Calculated properties

With LDA, we obtain for a (001)-oriented surface of monoclinic WIrO4 (space group No. 14) (5.2 Å slab) (remark: doubtful: it includes the strain energy of another functional's geometry) a surface energy γ of 1.2 J m-2.
With HSE06@PBE, we obtain for a (010)-oriented surface of monoclinic ordered ZnS0.75Se0.25 (space group No. 8) (9.8 Å slab) an E_vac − E_VBM of 6.7 eV.